Calculated properties

Cu1 Hf1 Ni4 [F-43m, #216], on the lattice of TaNi4Cu by optB86b-vdW -> density of states within about 0.2 eV of the Fermi level 0.608 states/eV per atom
Cu5 Sr1 [F-43m, #216], on the lattice of SrAu5 by WC -> density of states within about 0.2 eV of the Fermi level 0.489 states/eV per atom